Task: estimate the PBE0-D3(BJ) on r2SCAN+rVV10 geometries result for the reaction Si-O + HBr → Si-Br + H-O of one molecule with one Si-O bond in hydrogen-free a-SiOC containing 9 at.% carbon (Si42C10O64 cell) (a single typical 1.66 Å bond between the attacked Si (bound to 3 O, 1 C) and the leaving O (bound to 2 Si, bond angle 129°)) (remark: barely checked against measurements; the glass is a bond-switching model; probably about 0.2 eV too low, to judge by coupled cluster on molecules; the attacked bond doesn't fully break).
Answer: transition-state energy (relative to the free gas and the empty glass) 1.63 eV and activation barrier (from the molecule's lowest state beside the bond) 2.07 eV